Task: estimate the HSE06 on r²SCAN geometries result for an O atom (bonded to 1 In and 2 Ga; 2.67 Å from the defect) at an O vacancy holding two H (charge +2; as one H on metal and a hydroxyl; the missing O was bonded to 2 In and 1 Ga; nearest metals Ga at 1.9 Å, In at 2.3 Å, In at 2.4 Å, In at 3.4 Å and Ga at 3.5 Å) in amorphous In-Ga mixed oxide with a molar In-to-Ga ratio of 1:2 (remark: such values missed their lab check; a learned potential made the glass; includes a lasting rearrangement of the glass).
Answer: C_Q(¹⁷O) 5.78 MHz

Q: What does LAK on r²SCAN geometries give for an O atom (bonded to 3 Ga; 2.75 Å from the defect) at interstitial H (charge -1; as H on metal; nearest metals Ga at 1.5 Å, Zn at 2.8 Å, Zn at 2.9 Å, Ga at 3.1 Å and Ga at 3.2 Å) in amorphous Ga-Zn oxide (Ga:Zn = 1:1) (remark: such values missed their lab check; a learned potential made the glass; usually not the lowest form at this charge)?
A: The C_Q(¹⁷O) is 5.60 MHz.

Q: What does HSE06 on r²SCAN geometries give for an O atom (bonded to 4 Zn; 3.10 Å from the defect) at interstitial H (charge -1; as H on metal; nearest metals Zn at 1.7 Å, In at 2.0 Å, Zn at 2.7 Å, In at 2.8 Å and Zn at 2.9 Å) in amorphous In-Zn mixed oxide with a molar In-to-Zn ratio of 1:2 (remark: such values missed their lab check; a learned potential made the glass; usually not the lowest form at this charge; includes a lasting rearrangement of the glass)?
A: The C_Q(¹⁷O) is -1.36 MHz.

Q: What does r2SCAN give for an O atom (neighbours Ga at 1.85 Å (which has 4 O), Zn at 1.90 Å (4 O), Ga at 1.93 Å (3 O); 3.07 Å from the defect) at an O vacancy (charge 0; the missing O was bonded to 1 Ga and 2 Zn; nearest metals Zn at 1.6 Å, Ga at 1.6 Å, Zn at 2.1 Å, Zn at 3.3 Å and Ga at 3.3 Å) in amorphous In-Ga-Zn oxide (In:Ga:Zn = 1:1:2) (remark: such values missed their lab check; a learned potential made the glass; includes a lasting rearrangement of the glass)?
A: The C_Q(¹⁷O) is 5.05 MHz and the quadrupolar asymmetry parameter ηQ is 0.27.

Task: estimate the r2SCAN result for an O atom (bonded to 1 In and 2 Ga; 2.73 Å from the defect) at interstitial H (charge -1; as a hydroxyl; nearest metals In at 2.6 Å, Ga at 2.7 Å, In at 2.8 Å, Ga at 2.8 Å and In at 2.8 Å) in amorphous In-Ga-Zn oxide (In:Ga:Zn = 2:2:1) (remark: such values missed their lab check; a learned potential made the glass; metals trap two of the electrons, and in HSE06 such forms are almost never as stable as charge +1; includes a lasting rearrangement of the glass).
Answer: C_Q(¹⁷O) 5.63 MHz and quadrupolar asymmetry parameter ηQ 0.49

Task: estimate the HSE06 on r²SCAN geometries result for an O atom (bonded to 4 In at 2.20 to 2.23 Å) in amorphous In-Ga-Zn-O (In:Ga:Zn = 3:2:1) (defect-free, quenched sample 8) (remark: such values missed their lab check; a learned potential made the glass).
Answer: C_Q(¹⁷O) -2.09 MHz

Q: What does LAK on r²SCAN geometries give for an O atom (bonded to 2 In and 1 Ga; 3.80 Å from the defect) at an O vacancy (charge +2; the missing O was bonded to 1 Ga and 2 Zn; nearest metals Zn at 2.2 Å, Ga at 2.7 Å, Zn at 2.8 Å, Zn at 3.0 Å and Ga at 3.5 Å) in amorphous InGaZnO4 (cooled at 3 K/ps) (remark: such values missed their lab check; a learned potential made the glass; includes a lasting rearrangement of the glass)?
A: The C_Q(¹⁷O) is 4.88 MHz.

Task: estimate the HSE06 on r²SCAN geometries result for an O atom (bonded to 2 Ga; to 3 Ga without the defect; 3.41 Å from the defect) at an O vacancy (charge 0; the missing O was bonded to 4 Ga; nearest metals Ga at 1.2 Å, Ga at 1.7 Å, Ga at 2.2 Å, Ga at 2.5 Å and Ga at 3.5 Å) in Ga₂O₃ (amorphous) (remark: such values missed their lab check; a learned potential made the glass).
Answer: C_Q(¹⁷O) 5.46 MHz

Q: What does r2SCAN give for an O atom (bonded to 3 Ga; 3.53 Å from the defect) at interstitial H (charge -1; as H on metal; nearest metals Ga at 1.5 Å, Ga at 2.3 Å, Ga at 2.9 Å, Ga at 3.3 Å and In at 3.4 Å) in amorphous In-Ga mixed oxide with a molar In-to-Ga ratio of 1:5 (remark: such values missed their lab check; a learned potential made the glass; usually not the lowest form at this charge)?
A: The C_Q(¹⁷O) is 4.97 MHz and the quadrupolar asymmetry parameter ηQ is 0.49.

Q: What does r2SCAN give for an O atom (bonded to 3 In and 1 Zn; 3.64 Å from the defect) at an O vacancy with one H 4.2 Å away (charge +1; as H on metal; the missing O was bonded to 3 In and 1 Zn; the metals nearest to the vacant site are In at 2.0 Å, In at 2.3 Å, In at 2.5 Å, Zn at 2.6 Å and Zn at 2.6 Å) in amorphous In-Zn mixed oxide with a molar In-to-Zn ratio of 1:1 (remark: such values missed their lab check; a learned potential made the glass)?
A: The C_Q(¹⁷O) is 2.00 MHz and the quadrupolar asymmetry parameter ηQ is 0.53.

Q: What does r2SCAN give for an O atom (bonded to 2 In and 2 Zn; 3.34 Å from the defect) at an O vacancy (charge +2; the missing O was bonded to 1 In, 1 Ga and 2 Zn; nearest metals Zn at 1.9 Å, Zn at 2.2 Å, Ga at 2.4 Å, In at 2.6 Å and Zn at 3.1 Å) in amorphous In-Ga-Zn-O (In:Ga:Zn = 5:1:6) (remark: such values missed their lab check; a learned potential made the glass; the sign means little, as η is near 1)?
A: The C_Q(¹⁷O) is -3.24 MHz and the quadrupolar asymmetry parameter ηQ is 0.98.

Q: What does LAK on r²SCAN geometries give for an O atom (bonded to 4 Zn; 3.62 Å from the defect) at an O vacancy holding two H (charge 0; as two H on metals; the missing O was bonded to 4 Zn; nearest metals Zn at 1.9 Å, Zn at 1.9 Å, Zn at 2.3 Å, Zn at 2.4 Å and Zn at 3.1 Å) in amorphous In-Zn mixed oxide with a molar In-to-Zn ratio of 1:5 (remark: such values missed their lab check; a learned potential made the glass; the sign means little, as η is near 1)?
A: The C_Q(¹⁷O) is -1.30 MHz.